LiScTiB₆ (space group P6mm, hexagonal) was studied in linear response in r2SCAN, where its electron-phonon coupling constant λ equals 0.51. Within linear response in PBEsol, ThRuAsO (space group P4/nmm, tetragonal) is found to have an electron-phonon coupling constant λ of 0.94. ScBeB2 (space group P-3m1) (spin-orbit: if heavy) was studied in linear response in r2SCAN, where its electron-phonon coupling constant λ equals 0.52. Within linear response in r2SCAN, Nb₂GaN (space group P6₃/mmc, hexagonal) (spin-orbit: if heavy) is found to have an electron-phonon coupling constant λ of 0.41.